Within HSE06 hybrid DFT, CsIrS2 (P63/mmc) is found to have a calculated minimum direct energy gap of 2.384 eV.